Calculated properties

rhombohedral Cs2SrS2O8 (R-3m) by r²SCAN => density 4.180 g/cm³, mean distance to the nearest neighbour 1.792 Å, lattice constant a 5.671 Å, lattice constant c 23.34 Å, mean distance from the Sr site to its 6 nearest neighbours 2.635 Å
AgPbIrH6 (P3m1) by r²SCAN => density 8.336 g/cm³, mean distance to the nearest neighbour 1.809 Å, lattice constant a 4.999 Å, lattice constant c 4.725 Å, mean distance from the Ag site to its 9 nearest neighbours 2.433 Å